When monoclinic Ag3AuSn4Sb4 in Pc, monoclinic is calculated with PBEsol (remark: doubtful: the cell and its end members may not have kept one structure), the alloy formation enthalpy from the Pbca parent compounds AuSnSb and AgSnSb is 23.12 meV per atom.